DFT results

With DFT-PBEsol, we obtain for a Sn dopant on an In site in TiIrRhIn (I-4m2, tetragonal) (1 of 8 replaced) a density of states within about 0.4 eV of the Fermi level of 0.380 states/eV per atom.